Simulation summary

HfNbO4 [P21/c, no. 14] by MACE-MPA-0 (machine-learned potential) → bulk modulus 206 GPa
Cu2S [Pn-3m, no. 224] by revPBE (remark: doubtful) → bulk modulus 65 GPa
Sn2CGe [P-4m2, no. 115] by MACE-MPA-0 (machine-learned potential) → bulk modulus 78 GPa
RuNiSi2 [Pmn21] by PET-OMat-S (machine-learned potential) → bulk modulus 190 GPa
ThPb2 [P4/nmm, no. 129] by r2SCAN meta-GGA → bulk modulus 65 GPa
Ca4BiNbS8 [C2/m] by PET-MAD-S 1.6 (machine-learned potential) → bulk modulus 46 GPa
face-centered cubic Al by DFT (PBEsol) → bulk modulus 83 GPa [experimental value: bulk modulus = 75 GPa (adiabatic)]
LuYO3 [P3m1, no. 156] by DFT (PBEsol) → bulk modulus 159 GPa
KLiTaNbO6 [R3] by SevenNet-l3i5+D3(BJ) (machine-learned potential) → bulk modulus 73 GPa
Ga3SbAs2 [P3m1] by PET-OMat-S (machine-learned potential) → bulk modulus 52 GPa
TaNbCrC3 [Imm2] by PET-OMat-S (machine-learned potential) → bulk modulus 268 GPa
LuB6 [Pm-3m] by PET-MAD-S 1.6 (machine-learned potential) → bulk modulus 169 GPa
Cu3InAlO6 [R3m] by SevenNet-l3i5 (machine-learned potential) → bulk modulus 150 GPa
VTa2NbO8 [Cmm2, no. 35] by SevenNet-0 (machine-learned potential) → bulk modulus 193 GPa
Sc4GeO8 [C2/m] by MACE-MPA-0 (machine-learned potential) → bulk modulus 116 GPa
TiIrSi2 [Pmmm] by PET-OMat-S (machine-learned potential) → bulk modulus 176 GPa
ZrSiSe [P4/nmm] by DFT (PBEsol) → bulk modulus 118 GPa [experimental value: bulk modulus = 80 GPa (tetragonal P4/nmm, 298 K, Birch-Murnaghan fit, B0' = 16, high-pressure synchrotron XRD)]
ordered Mg0.5Zn0.5O [P-4m2, no. 115] by MACE-MPA-0 (machine-learned potential) → bulk modulus 120 GPa
CsSnClI2 [Pmmm] by PBE+D3(BJ) → bulk modulus 20 GPa
SnS [Fm-3m], on the lattice of PbS by DFT-LDA → bulk modulus 48 GPa [experimental value: unstrained SnS (alpha): bulk modulus = 36.6 GPa]
2H-AlP by DFT (PBEsol) → bulk modulus 87 GPa [experimental value: AlP (F-43m): bulk modulus = 95 GPa]
ordered In0.25Ga0.5Al0.25Sb [P1, no. 1], P1 order with 80% unlike pairs by PET-OMat-S (machine-learned potential) → bulk modulus 44 GPa
Na2HCl [R-3m, no. 166] by DFT (PBEsol) → bulk modulus 24 GPa
Ni2AuSn [Pm-3m, no. 221] by MACE-MPA-0 (machine-learned potential) → bulk modulus 144 GPa